First-principles data

Formula, Space group, Case, Functional, Remark, Result
a-Ga-Zn-O (cation ratio Ga:Zn = 2:1), -, "Ga atom (neighbours O at 1.83, 1.84 and 1.91 Å; H at 1.55 Å; nearest metal Zn at 3.05 Å; 1.55 Å from the defect) at an O vacancy holding two H (charge 0; as two H on metals; the missing O was bonded to 3 Ga; nearest metals Ga at 1.9 Å, Ga at 2.0 Å, Ga at 2.4 Å, Ga at 3.3 Å and Ga at 3.4 Å)", r²SCAN ΔSCF, not checked against measurements; a learned potential made the glass, Ga 2p core-level binding energy shift relative to the Ga average in the defect-free film 0.06 eV
monoclinic As2Se3, -, "Mo_As, Wyckoff position 4e, coordinated by 3 Se at 2.43 Å on average", r²SCAN+rVV10 with HSE06 band edges, a lower state may be missing, "no-phonon line energy for electron trapping by the defect in charge state +1 1.37 eV; relaxation energy E_rel (electron capture, initial charge +1) 0.33 eV; mean energy of the phonons coupled to electron capture by a center of charge +1 19 meV; lower bound on the HR factor for electron capture at charge +1 17.0; classical barrier for electron capture by multiphonon emission at a center of charge +1 0.83 eV; emission linewidth at room temperature for electron capture by the +1 charge state 0.31 eV"
InGaZnO4, P2/m, "Li on Zn's site next to a vacancy of In, with its cations ordered, on the In site with 6 O neighbours at a mean 2.19 Å, net spin 2 μB at charge -2 and 1 μB at charge -3", HISS, one charge is never the lowest (negative U); the pair isn't bound at some charges; such values missed their lab check, "vertical emission energy for recombination of a conduction band electron with the defect in charge state -2 0.63 eV; Franck-Condon photoionization energy for electron release from charge -3 3.28 eV; photon energy of vertical emission on hole capture at charge -3, if radiative 0.76 eV; vertical photoionization energy for hole emission from charge state -2 3.41 eV"
Si, -, "Ni_Si, zero net charge", r²SCAN, "rough, as its electronic state depends on the k-points", off-center displacement of Ni 0.21 Å
Si–N bond rupture upon H3PO4 attack on the silicon nitride model compound SiF3-NH2 in aqueous media, -, "microsolvated by 3 extra waters, 1 mol/L etchant, associative route", PBE0-D3(BJ)/SMD//B3LYP-D4, this method missed its lab check, ΔG of the product complex vs. separated reactants (25 °C) -73.4 kJ/mol
ionizing collision of an electron with a free HfCl3(NH3) molecule producing HfCl2(NH3) + Cl⁺ + 2e, -, -, r²SCAN-D4//ωB97X-D3(BJ), not checked against measurements, thermochemical threshold E_th(0 K) 18.52 eV
"hydrogen-covered Si(001)-(2×1) surface, apart from the reaction site, with one phosphorus atom in the nearest equivalent top-layer site that has no bond to the reaction site", -, "reaction Si2H6(g) → SiH3* + SiH3* (dissociative adsorption) at the two atoms of one dimer (bare Si and bare Si), H-free P, 2.36 nm² cell", transition-state theory on HSE06-D3(BJ)//r²SCAN+rVV10, r2SCAN+rVV10 missed its lab check on barriers, log10 of the gas-surface reaction rate in s⁻¹ per free site at a reactant gas pressure of 1 Torr and 400 °C 2.4; log10 of the gas-surface reaction rate in s⁻¹ per free site at a reactant gas pressure of 1 Torr and 600 °C 2.4; log10 of the gas-surface reaction rate in s⁻¹ per free site at a reactant gas pressure of 1 Torr and 800 °C 2.4; log10 of the gas-surface reaction rate in s⁻¹ per free site at a reactant gas pressure of 1 Torr and 1000 °C 2.5; common logarithm of the rate constant in s⁻¹ for the adsorbed reactant to cross the barrier at 400 °C 8.7; common logarithm of the rate constant in s⁻¹ for the adsorbed reactant to cross the barrier at 600 °C 9.6
C interstitial in a stack of monoclinic HfO2(001) between two Ti3AlC(001) electrodes, -, "outer atomic plane of the electrode at interface 1, 7.5·10¹³ per square centimeter", PBEsol, one site in one model; not checked against measurements, formation energy at the electrode's Fermi level (against graphite) -1.17 eV
"SiCl4/Pd(111), clean surface", -, associative (non-dissociative) adsorption at 0.95 nm⁻², RPA@PBEsol//r²SCAN+rVV10, "not checked against measurements; at best metastable, as a reacted form is lower in r2SCAN+rVV10", "electronic adsorption energy ΔE_ads, exothermic negative -0.24 eV"
H2O* → OH* + H* on acac-precovered Ru(10-15) (1.8 acac/nm²), -, "1.69 nm² cell, acac: acetylacetonate", RPBE//rev-vdW-DF2, "the barrier may be far too high, as the path may not begin at the reactant's lowest pose", activation energy from the adsorbed reactant 1.08 eV; reverse activation barrier from the separately adsorbed products 1.65 eV
gas-phase dissociative ionization e⁻ + ZnMeBr → ZnBr + CH3⁺ + 2 e⁻, -, -, r²SCAN-D4//ωB97X-D3(BJ), not checked against measurements, thermochemical threshold E_th(0 K) 13.10 eV
W adatom on free-standing O-doped 1H-WSe2 monolayer (one upper-face Se replaced by O), -, at the saddle point for penetration through the sheet, r²SCAN+rVV10, the top is a crossing of two electronic states, "out-of-plane position relative to the sheet centre plane -2.98 Å; Bader charge of W 0.60 e; Hirshfeld spin population of W, N↑ − N↓ 2.97 μ_B; total spin magnetic moment 4 μ_B; nearest-neighbor W–Se distance 2.38 Å; d(W-W)_min 2.96 Å"
Mn single atom + V_S(top) in free-standing 1T-PtS2 monolayer, -, at the saddle point for penetration through the sheet, r²SCAN+rVV10, -, E_def(sheet) 4.40 eV
AlP, F-43m, (111) extrinsic stacking fault, PBEsol on r²SCAN geometries, not checked against measurements, fault energy per unit area 7.3 mJ/m²
reduction half-reaction [VCl2(H2O)4]⁺ + e⁻ → [VCl2(H2O)4] in water, -, -, ωB97M-V/C-PCM//B3LYP-D4 with no outer waters and a literature proton hydration energy, the same calculation in ωB97M-V/SMD missed its lab check, standard reduction potential vs. SHE 0.62 V
Ti on Mo's site beside O on S's site in free-standing monolayer 2H-MoS2, -, -, r²SCAN+rVV10, not checked against measurements, binding energy for neutral pair from neutral constituents (isolated defects minus complex) 0.46 eV